Calculated properties

[PET-OMat-S (machine-learned potential)] Mg₃IrAu₂ (P4/mmm, No. 123): Hill shear modulus = 42.86 GPa, Hill-averaged Young's modulus = 111.6 GPa, elastic stiffness constant C11 = 140.5 GPa, elastic stiffness constant C12 = 73.21 GPa, elastic stiffness constant C13 = 77.39 GPa, elastic stiffness constant C33 = 113.2 GPa
[HSE06 hybrid DFT] CaMnRuSi₂ (I4̄m2, No. 119) (remark: doubtful: it includes the strain energy of another functional's geometry): ΔEf = -0.55 eV per atom
[DFT (PBEsol)] V4Rh5, (100) film, about 8 Å thick ({110} on the underlying cubic axes), with Ir for the outermost Rh: DOS near EF (about ±0.2 eV) = 1.077 states/eV per atom
[r2SCAN meta-GGA] Mg6STe4Se (C2) (remark: doubtful: the cell and its end members may not have kept one structure): mixing energy relative to Mg₆SSe₅ and Mg₆STe₅ in the C2/m structure = 12.95 meV/atom
[r2SCAN meta-GGA] B2 TiCo (Pm3̄m, No. 221), indium incorporated on the titanium sublattice (InTi), 1 in 16: length of lattice vector a = 2.996 Å, ⟨dNN⟩ (dopant site, 8-fold coordination) = 2.678 Å, relative change in mean atomic volume = 0.735 %
[DFT (PBEsol)] Ti₅Co₃ (P4/mmm, No. 123): DOS near EF (about ±0.4 eV) = 0.979 states/eV per atom, DOS spin polarization near EF = 0.54 %, highest spin moment of any atom = 0.450 μB
[r2SCAN meta-GGA] ordered Cd₀.₅Zn₀.₅Se (I4̄2d, No. 122), antimony incorporated on the selenium sublattice (SbSe), 1 in 16 (remark: doubtful): M_tot per cell = 0.333 μB, highest spin moment of any atom = 0.092 μB
[DFT (PBEsol)] EuIn₂Ir₄Ge₄ (I4̄2m, No. 121), (100) slab, 10.4 Å film: net magnetization = 0.64 Bohr magnetons per atom
[PET-OMat-S (machine-learned potential)] Li₂Mg₃CdSc₂Te₈ (C2, No. 5): Hill shear modulus = 5.34 GPa, Hill-averaged Young's modulus = 14.98 GPa, largest normal-mode wavenumber at the simulation cell's Brillouin-zone center = 276.9 cm⁻¹, mixing energy relative to LiCd₂ScTe₄ and LiMg₂ScTe₄ in the I4̄2m structure = 0.180 meV/atom, Poisson's ratio (Voigt–Reuss–Hill average) = 0.402, longitudinal acoustic velocity (polycrystalline average) = 2.879 km s⁻¹
[DFT (PBEsol)] HfZr3N4 (P4/mmm): volume = 11.7 Å³/atom
[r2SCAN meta-GGA] YNb2B6 (P6/mmm), (10-10) surface, 4.7 Å film: workfunction = 4.85 eV
[SevenNet-0 (machine-learned potential)] NbVMn2 (P4/mmm) (remark: without LO-TO splitting): highest Γ-point phonon frequency = 244 cm⁻¹
[r2SCAN meta-GGA] KNa₂YBr₆ (R3, No. 146): volume = 33.0 Å³/atom
[MGGAC] U₂SO₃Cl₄ (R3m, No. 160): theoretical energy band gap = 1.39 eV
[r2SCAN+rVV10] Al₂GeSe (I4̄2d, No. 122), (110) slab, 4.1 Å film: theoretical energy band gap = 1.67 eV
[AM05] WNi₃Zn₂ (P4/mmm, No. 123), (110) slab, 11.3 Å film (remark: doubtful: it includes the strain energy of another functional's geometry): surface energy = 2.69 J/m2
[DFT (PBEsol)] Na₄C₄PN₃ (Fmm2, No. 42): volume = 17.7 Å³/atom
[OFR2] VMo₂TaS₈ (Pmm2, No. 25), indium incorporated on the molybdenum sublattice (In_{Mo}) (site 2 of 2), 1 in 4: DOS near EF (about ±0.4 eV) = 0.510 states/eV per atom
[optPBE-vdW] Sr₂Ca₂SiGe (Imma, No. 74): longitudinal acoustic velocity (polycrystalline average) = 4.340 km s⁻¹, isotropic aggregate VS = 2.501 km s⁻¹, elastic Debye temperature θD = 261.8 K
[r2SCAN meta-GGA] dirubidium tetrachlorochromate (Rb₂CrCl₄) (I4/mmm, No. 139), (100) slab, 12.4 Å film: net magnetization = 0.57 Bohr magnetons per atom
[MGGAC] Rh₃PtAl₄ (P4/mmm, No. 123): DOS near EF (about ±0.4 eV) = 0.291 states/eV per atom
[DFT-LDA] HfSeTe (P3m1, No. 156), bismuth incorporated on the selenium sublattice (BiSe) (site 1 of 4), 1 in 16: DOS near EF (about ±0.4 eV) = 0.270 states/eV per atom
[AM05] TaCrAlC (P6₃mc, No. 186), (101̄0) slab, 5.1 Å film (remark: doubtful): workfunction = 4.16 eV
[r2SCAN meta-GGA] calcium ruthenium trioxide (CaRuO₃) (R3̄c, No. 167) (remark: doubtful): ΔEf = -2.05 eV per atom
[r2SCAN meta-GGA] Cu₃NbS₂Te₂ (Cmm2, No. 35), neutral niobium vacancy (VNb), 32-atom cell: maximum displacement of a host atom from its unrelaxed position = 0.377 Å
[r2SCAN meta-GGA] Ti3NbN4 (Pm-3m), Bi substituting for Nb, 1 in 4: length of lattice vector a = 4.341 Å, ⟨dNN⟩ (dopant site, 6-fold coordination) = 2.255 Å, relative change in mean atomic volume = 3.925 %
[DFT (PBEsol)] HfNbCS (P-6m2), Ti substituting for Nb, 1 in 8: energy of substitution = -0.89 eV
[DFT-LDA] Ca₂Cu₃Al (P6₃/mmc, No. 194): DOS near EF (about ±0.4 eV) = 0.487 states/eV per atom
[r2SCAN meta-GGA] AgPdAl₃ (P3m1, No. 156): theoretical energy band gap = 0.00 eV
[r2SCAN+rVV10] PtPdNi₃ (C2/m, No. 12), neutral nickel vacancy (VNi) (next to 7 Ni, 2 Pd and 3 Pt), 30-atom cell: DOS near EF (about ±0.4 eV) = 1.029 states/eV per atom, DOS spin polarization near EF = -64.45 %, M_tot per cell = 18.03 μB, highest spin moment of any atom = 0.965 μB
[DFT-LDA] Fe₄Pt₄Ni (I4/mmm, No. 139), (100) slab, 16.1 Å film: net magnetization = 1.49 Bohr magnetons per atom
[r2SCAN+SOC] CaZr₃N₄ (P6₃/mmc, No. 194), titanium incorporated on the zirconium sublattice (TiZr) (site 2 of 2), 1 in 18: DOS near EF (about ±0.4 eV) = 0.250 states/eV per atom